First-principles data

Formula & System & Method & Remark & Result \\
\hline
Al$_2$O$_3$ on the cation-terminated (001) face of In$_{0.5}$Ga$_{0.5}$As & mean line of the regular In atoms inside the In0.5Ga0.5As in a stack & r2SCAN ΔSCF on HSE06 geometries & one small model of the interface; the alloy is an ordered stand-in & In 3d core-electron binding energy shift (ΔCEBE) from gas-phase InCl$_3$ (vacuum-level reference) to the solid (In$_{0.5}$Ga$_{0.5}$As VBM reference) -9.23 eV \\
gas-phase dissociative electron attachment e⁻ + TaCl2(OEt) → TaCl(OEt)⁻ + Cl & - & CCSD(T)//ωB97X-D3(BJ) & not checked against measurements; a ground state's spin is unsure & thermodynamic threshold (T = 0 K) 3.83 eV \\